Computed values

YInI6 (space group C2), free-standing 2D crystal, thickness 1 layer by HISS => electron affinity (EA) 4.41 eV